According to HSE06+D3, tetragonal γ-LiAlO2 has a calculated least direct gap of 6.74 eV. According to vdW-DF3-opt2, antifluorite Mg2Si has a calculated band gap of 0.2 eV. As measured, it has a band gap of 0.77 eV (antifluorite, 0 K). According to vdW-DF3-opt2, RuSe2 [Pa-3] has a lattice constant a of 5.970 Å. When RuSe2 (Pa-3) is measured, a = 5.92 Å (C2 (pyrite type)). According to AM05, D019 Mg0.75Cd0.25 has a longitudinal speed of sound of 4.51 km/s, a transverse speed of sound of 2.50 km/s and a Debye temperature of 299 K. In experiments on it, the Debye temperature is 290 K (measured at about half the Debye temperature).